First-principles data

Formula; System; Theory; Remark; Electrostatic potential step at 2 V/nm [mV]
an α-In2Se3-type monolayer of Al2Se3 in its polar form; the polar form is taken with its fourfold metal below and sixfold above, in an applied vertical field D/ε0, positive upward, atoms held fixed, steps are vacuum above minus below, without the applied field's own drop; GGA-PBEsol; not checked against measurements; -186.5